First-principles data

Calculations on CCH₂CH₂CCCH₂CHC on Ir(111) with rev-vdW-DF2 (remark: this method missed its lab check) yield a formation energy (reference species: CH₄(g), H₂(g)) of 6.17 eV.
Calculations on CH3C(O)CCCH2 adsorbed on Ru/Si-terminated CsCl-type RuSi(110) with rev-vdW-DF2 (remark: this method missed its lab check) yield a formation energy (gas-phase references: CH₄, H₂O, H₂) of 5.47 eV.
With optB88-vdW//r2SCAN+rVV10, we obtain for the reaction RuO4 → RuO3* + O* at a full inhibitor layer of butanethiol (bound by BuSH → C4H9S* + ½ H2; 5.6 per nm²), less one molecule per cell, on clean (100) surface of TiN (supercell area of 1.78 nm²) (remark: not checked against measurements; its electronic state is in doubt; the inhibitors move aside, over an unknown barrier; the reference layer relaxed to a lower form; the top may be a constrained point on the way into the layer) a saddle-point energy relative to the isolated reactants of -0.37 eV and a ΔE‡ shift of the TS level by the inhibitor (inhibited − uninhibited, best site on each) of 5.70 eV.
With r2SCAN, we obtain for an O vacancy near the interface of amorphous Al2O3 on ZnO(11-20) (2.3 Å into the ZnO from interface 1, total charge +1, reaction: H in the O vacancy → the vacancy + H on a nearby anion) (remark: one path at one site in one model; the products have a lower arrangement; not checked against measurements) a reverse activation energy of 0.40 eV and a total-energy change from initial to final state of 1.10 eV.
Calculations on the reaction SiCl2(g) + CH3* → CH2(SiHCl2)* (insertion in a surface bond) at a surface Si atom at a step's edge on otherwise H-covered 4H-SiC(000-1) with bilayer steps (a neighbouring Si bears H, 2.62 nm² cell) with HSE06-D3(BJ)//r2SCAN+rVV10 (remark: not checked against measurements) yield an Ea (relative to the adsorbed state) of 2.27 eV, an energy of the transition state above the separated reactants of 1.37 eV, a reverse activation energy of 3.39 eV and a maximum uphill energy along the reaction pathway, from any state to any later one of 2.27 eV.
Calculations on SiBrI₃ on the Si-terminated (101̄2) surface of TaSi₂ with rev-vdW-DF2 (remark: some starts fell apart, so it may be short-lived) yield a shortest I–Ta bond length between adsorbate and surface of 3.03 Å, a shortest I–Si bond length between adsorbate and surface of 3.10 Å, a bromine–silicon bond length in the adsorbate of 2.23 Å and a r_max(Si–I), adsorbate-internal bonds of 2.57 Å.
Calculations on an O atom (neighbours Ga at 1.85 Å (which has 4 O), Ga at 1.89 Å (4 O), Ga at 2.05 Å (5 O); 3.57 Å from the defect) at an O vacancy (charge 0; the missing O was bonded to 2 Ga; nearest metals Ga at 1.3 Å, Ga at 1.6 Å, Ga at 3.0 Å, Ga at 3.5 Å and Ga at 3.7 Å) in amorphous Ga2O3 with r2SCAN with half a core hole (remark: such values missed their lab check; a learned potential made the glass; includes a lasting rearrangement of the glass) yield an O K-edge absorption onset shift relative to the same atom without the defect of -0.44 eV and an O K-edge absorption centroid shift relative to the same atom without the defect of 0.33 eV.
Calculations on the etch step *AsH2 + *AsH → *As + AsH3(g) (AsH3 forming from AsH2 and a neighbouring AsH; once the site has reacted with 3 HF) on adsorbate-free In₀.₅Ga₀.₅As(110) (cell area 1.46 nm²) with rev-vdW-DF2//r2SCAN+rVV10 (remark: not checked against measurements; a higher saddle may lie on the way; the alloy is an ordered stand-in; the initial surface may have a lower form; the saddle covers only a later part of the step; the saddle covers only part of the step) yield a reverse barrier height referenced to the adsorbed products of 0.20 eV.
With r2SCAN-D4//ωB97X-D3(BJ), we obtain for gaseous Ga(NCO) (name: (isocyanato)gallium) (remark: not checked against measurements) a vertical ionization potential of 10.21 eV, an adiabatic ionisation potential (AIP) of 9.68 eV, a vertical EA of 0.35 eV, an adiabatic electron affinity of 0.43 eV and a negative-ion vertical detachment energy of 0.57 eV.
With a mean-field microkinetic model on rev-vdW-DF2 (worse than guessing on published processes), we obtain for thermally driven ALD of molybdenum on molybdenum (110) with Mo(C5H7O2)3, CH₃CH₂I and H₂ dosed in that order (doses: 10 Pa for 2 s then 100 Pa for 10 s then 100 Pa for 10 s, with 5 s purges, acac: acetylacetonate) (remark: this model missed its lab check; the precursor already loosens a ligand as it lands; the model has no sink for the precursor's carbon, so any that stays limits growth; no growth of Mo, with solid MoC favoured; that may be false, as this functional puts deposition too far uphill) a net GPC (Mo, 100 °C) of 0.00 atoms/nm², a net GPC (Mo, 200 °C) of 0.00 atoms/nm², a net GPC (Mo, 300 °C) of 0.00 atoms/nm² and a net GPC (Mo, 400 °C) of 0.00 atoms/nm².
Calculations on the reaction IrCl(CO)3* + Si* → Ir(CO)3* + SiCl* on Si-terminated IrSi(011) (axes b < a < c) with rev-vdW-DF2 (remark: this method puts whole depositions too far uphill) yield a reaction energy E_rxn, non-interacting separate adsorbates of -0.69 eV.
With r2SCAN, we obtain for an In atom (bonded to 5 O; 2.56 Å from the defect) at an O vacancy holding one H (charge +1; as H on metal; the missing O was bonded to 2 In, 1 Ga and 1 Zn; nearest metals Ga at 1.7 Å, In at 2.1 Å, In at 2.6 Å, Zn at 2.6 Å and Ga at 3.7 Å) in amorphous In-Ga-Zn oxide (In:Ga:Zn = 1:3:2) (remark: such values missed their lab check, which had only other elements; a learned potential made the glass) a ¹¹⁵In C_Q of 431 MHz and a quadrupolar asymmetry parameter ηQ of 0.72.